{"formula": "tetragonal SrRuFeP2", "sg": "#119", "xc": "r²SCAN", "DOS within ~0.2 eV of EF [states/eV per atom]": 0.426}
{"formula": "rhombohedral Ta2PtAl3", "sg": "#166", "xc": "HSE", "DOS within ~0.2 eV of EF [states/eV per atom]": 0.341}